Calculated properties

wurtzite ZnS alloyed with Mg at 50% of the cation sites, zero stress, single Zn₂₄Mg₂₄S₄₈ SQS, homogeneous polarization switching via the nonpolar h-BN-like phase | LDA | c-axis spontaneous polarization, half the polarization change on switching: 60.9 μC/cm2